We ran r2SCAN on the (110) facet of cubic HgF2 (15.7 Å film) and found that its conduction band minimum below the vacuum level is 6.07 eV.

We ran vdW-DF-C09 on monoclinic Pd2 Se1 Te3 (space group P2_1) and found that its theoretical ε(lowest unoccupied) − ε(highest occupied) is 0.000 eV.

When a Hf(Zr) center in cubic Al1 O6 Sr2 Zr1 (space group Fm-3m) (1 in 4) is calculated with WC, the density of states N(E) averaged over approximately E_F ± 0.4 eV is 0.477 states/eV per atom.

When the (110) facet of monoclinic Al7 Ti3 (space group C2/m) (15.0 Å film) is calculated with LDA (remark: doubtful: it includes the strain energy of another functional's geometry), the surface energy γ is 1.96 J m-2.

When a neutral Al(Mo) center (next to 4 Al, 2 Cu and 8 Mo) in tetragonal Al2 Cu1 Mo5 (space group P-4m2) (32-atom cell, from the pure elements) is calculated with MACE-MPA-0 (machine-learned potential), the formation enthalpy is -0.33 eV.

We ran HSE06 on a neutral W(Ta) center in monoclinic Ta1 W5 (space group C2/m) (36-atom cell, Ta-rich) (remark: doubtful: it includes the strain energy of another functional's geometry) and found that its formation enthalpy is 0.47 eV.

When the (001) surface of Pd6CuAl2 (space group Fmmm) (18.2 Å film) is calculated with LDA (VWN), the density of states N(E) averaged over approximately E_F ± 0.2 eV is 0.311 states/eV per atom.

We ran PBEsol+DMFT on tetragonal Ni2 Sn1 Tb2 (space group P4/mbm) and found that its long-time d-shell moment in the paramagnet (maximum over sites) is 0.037 Bohr magnetons, its maximum instantaneous local moment of a d shell is 0.994 Bohr magnetons and its mass enhancement m*/m is 1.118.